1. β-MoSi2, W_i: r2SCAN (remark: the guest may have taken a host atom's site; this charge state isn't settled) d_min(W–Si), q = -2 2.44 angstrom